Computed values

When the aqueous cleavage of the Si-O bond of Si(CH=CH2)(OH)2-OSiH3 (a cluster model of a low-k film or a silane's monolayer) by OH⁻ (3 further explicit waters, etchant at 1 mol/L, associative path) is calculated with r²SCAN-D4/SMD//B3LYP-D4 (remark: this method missed its lab check), the ΔG(separated reactants → reactant complex) at 25 °C is -16.9 kJ mol⁻¹, the G(TS1) − G(separated reactants) for Si–O formation at 25 °C is 39.6 kJ mol⁻¹, the Gibbs free energy change for forming the intermediate adduct from the separated reactants at 25 °C is 18.7 kJ mol⁻¹, the Gibbs free energy of TS2 (Si–O bond cleavage) relative to the separated reactants at 25 °C is 30.2 kJ mol⁻¹ and the free energy of the product complex with respect to the isolated reactants at 25 °C is -19.4 kJ mol⁻¹.

When a single H atom adsorbed on Co(0001) is calculated with RPBE (remark: not checked against measurements), the adsorption energy referenced to the isolated gas-phase atom (negative if bound) is -2.690 eV.

We ran LAK ΔSCF on r²SCAN geometries on a Ti atom (bonded to 6 N at 2.11 to 2.17 Å; 4.3 Å into the electrode from the electrode's outer plane) in a stack of O-enriched TiN(001)/monoclinic ZrO2(010)/TiN(001) heterostructure (O excess of 5.5 nm⁻²) (remark: atoms' shifts narrowly missed their lab check; one small model of the interface) and found that its binding energy of the titanium 2p3/2 core level from the Fermi energy, calibrated using one experimental line is 454.92 eV and its Ti 2p chemical shift from the mean binding energy in the electrode interior is 0.00 eV.

We ran rev-vdW-DF2 on the reaction MoOCl4* + H* → MoOCl3* + HCl* on Si-terminated Mo5Si3(110) (remark: this method missed its lab check) and found that its activation barrier with respect to the separately adsorbed reactants is 2.08 eV.